Simulation summary

compound; symmetry; case; functional; remark; result
C2MgO6Sn; R-3; point defect Ga_C, substituted fraction x = 1/14; r2SCAN+rVV10; -; "net spin moment of the cell 1 μB; largest spin moment on one atom 0.057 μB"
Al7As3P2Sb2; R3m; neutral point defect V_As (site 3 of 3), 56-atom host supercell; optB86b-vdW; doubtful: the moment doesn't fit the electron count, so bands are partly filled on this k-mesh; "net spin moment of the cell 0.758 μB; largest spin moment on one atom 0.030 μB"
Na2BSO4F3; P-1; N substituting for O (site 2 of 4), 12.5% N; DFT-LDA; -; "net spin moment of the cell 1 μB; largest spin moment on one atom 0.510 μB"
C2NaO2; P2_1/c; point defect N_O (4-fold site), x_N = 6.25%; TM; -; "net spin moment of the cell 1 μB; largest spin moment on one atom 0.395 μB"
ZrI4 (zirconium iodide); C2/c; neutral point defect V_I (site 3 of 4), 40-atom host supercell; EV93; -; "net spin moment of the cell 1.002 μB; largest spin moment on one atom 0.348 μB"
GeS4Sr2; P2_1/m; point defect Lu_Sr (site 2 of 2), substituted fraction x = 1/8; SCAN0; -; "net spin moment of the cell 1 μB; largest spin moment on one atom 0.201 μB"
InGaF6 (indium gallium fluoride); R-3; point defect Si_In, substituted fraction x = 1/4; r2SCAN+D3(BJ); doubtful; "net spin moment of the cell 0.000 μB; largest spin moment on one atom 0.000 μB"
Al15Ga6P19Si2; P1; widely separated impurity pair; optPBE-vdW; doubtful; "net spin moment of the cell 0.500 μB; largest spin moment on one atom 0.044 μB"
Bi4Si3O12; I-43d; H substituting for O, 1 in 24; DFT (PBEsol); -; "net spin moment of the cell 1 μB; largest spin moment on one atom 0.168 μB"
BaBrH5O3; P4/nmm; point defect N_O (1-fold site), substituted fraction x = 1/12; PBEsol+D3; -; "net spin moment of the cell 1 μB; largest spin moment on one atom 0.688 μB"
SnWO5 (tin tungsten oxide); C2; point defect Al_Sn, substituted fraction x = 1/4; optB86b-vdW; -; "net spin moment of the cell 1 μB; largest spin moment on one atom 0.547 μB"
C4CdHgN4Se4; P1; point defect Bi_Se, substituted fraction x = 1/8; DFT (r2SCAN); -; net spin moment of the cell 1 μB